With HSE06 hybrid DFT, we obtain for Tl2OsO5 [P21/c] a theoretical VBM–CBM gap of 1.25 eV.
Calculations on KSc4Zr6C9F2 [R-3m] with r²SCAN+rVV10 yield a G-modulus of 90 GPa and a tensile modulus of 227 GPa.